chalcopyrite MgSnP2, P vacancy defect (Vac_{P}) / r²SCAN with HSE06 band edges / transition level above valence band (+1/0): 0.85 eV / transition level below conduction band (+1/0): 1.24 eV / transition level above valence band (0/-1): 1.22 eV / transition level below conduction band (0/-1): 0.87 eV
Ga4As3P (P-43m), (1 0 0) surface plane, a half layer of Ga termination above AsP and, on the other side, a half layer of Ga termination above 2 As / r2SCAN / mean surface energy: 1.03 J/m² / empty surface states below conduction bottom: 0.22 eV / mean tensile surface stress averaged over directions: 0.1 N/m
Ba8Rh2Au3 (C2/m) / r2SCAN / magnetisation: 0.009 T / spin polarisation at Fermi level: 3 %
B-tantalum pentoxide / r2SCAN / theoretical band gap: 3.67 eV [observed: Ta2O5 (phase not stated): band gap = 4.0 eV (n-type)]
Hf3ZnN (Cmcm), (0 0 1) surface plane, Hf termination above N / r2SCAN / work function: 3.55 eV
Hf2RuPdBi2 (I-42d), interstitial H / HSE06 / transition level above valence band (+1/0): 0.55 eV / transition level below conduction band (+1/0): 0.00 eV
C12H12CdCl2N2O2 (P-1), O vacancy defect (Vac_{O}), chemical potentials set by the host's decomposition products / r²SCAN+rVV10 with HSE06 band edges / formation energy with Fermi level at valence band top (charge 0): 0.28 eV
Cs2Ac2ZrSe6 (C2/m), Ac on Zr's site, in the growth that favours it most / r²SCAN+rVV10 with HSE06 band edges (remark: further charges may be stable) / formation energy with Fermi level in mid gap: 0.37 eV
IrSn2 (Fm-3m), (1 1 1) surface plane, Sn termination above Ir / r2SCAN / outer atoms move out from slab middle (Sn): -0.06 Å
La2NiRhZn4 (Amm2), (1 0 0) surface plane, Zn termination above LaRh / r2SCAN / work function: 3.83 eV
SnP2N4 (Cmm2), (110) surface, ending in half a plane of Sn2N4 over 2 P, from the bulk band edges / r2SCAN / ionization potential: 5.86 eV
CaVxRh1−xO3 (x = 0.5) (Pnma), statistically disordered mixed crystal / r²SCAN+U / mean nearest neighbour distances (V–O): 1.91 Å / mean nearest neighbour distances (Rh–O): 2.03 Å
Sc7Te (Cmcm), (0 0 1) surface plane, Sc termination above Sc and Sc / r2SCAN / work function: 3.34 eV
Mg5Pd10Si16 (F-43m), (1 1 0) surface plane, Si (out of 4 Si) termination above Mg3Pd4Si4 / r2SCAN / work function: 4.68 eV
EuSn (Cmcm), (0 0 1) surface plane, EuSn termination above EuSn / r2SCAN / work function: 3.40 eV
fct iron platinum, dilute solid solution of iridium / r2SCAN (remark: it replaces Pt) / heat of solution at saturation: 0.26 eV / change of volume: -0.8 Å³ per solute atom / solute moment: 0.6 μB
LuMoO4Br (P-1), (0 1 0) surface plane, OBr termination above LuO, from the bulk band edges / HSE06 / electron affinity: 4.25 eV
α-Al2O3 (R-3c), Ca on Al's site next to Ca on Al's site / r2SCAN (remark: the host may rearrange around Ca_Al–Ca_Al(+1)) / binding energy (positive if they attract) (Ca_Al(0) + Ca_Al(+1) → Ca_Al–Ca_Al(+1)): 0.44 eV
barium tellurite (P21/m), (0 1 0) surface plane, O termination above BaTeO / r2SCAN / outer atoms move out from slab middle (O): -0.33 Å
La3CuO2S3 (Pnma), La-site Mg (Mg_{La}), direct coordinates 0.29 0.25 0.39, Wyckoff symbol 4c / HSE06 (remark: further charges may be stable) / transition level above valence band (0/-1): 0.02 eV / transition level below conduction band (0/-1): 1.81 eV
monoclinic HfO2 (P21/c), C on O's site next to La on Hf's site / r2SCAN (remark: the host may rearrange around C_O–La_Hf(+5); C_O–La_Hf(+5) may not be converged; the host may rearrange around C_O(+6); C_O(+6) may not be converged) / binding energy (positive if they attract) (C_O(+6) + La_Hf(-1) → C_O–La_Hf(+5)): 2.04 eV
Zr3WN6 (Cmc21), (0 1 0) surface plane, 2 N termination above N, from the bulk band edges / r2SCAN / ionization potential: 6.24 eV
SrSi2O5 (Cmce), neutral O vacancy defect (Vac_{O}), at (0, 0.01, 0.76), Wyckoff 8f, μ_O at the O-rich limit / r2SCAN / unrelaxed formation energy: 6.10 eV / change of net moment: 0.0 μB
yttrium oxytungstate (P212121), (0 1 1) surface plane, a half layer of O termination above O / r2SCAN / surface energy: 1.31 J/m²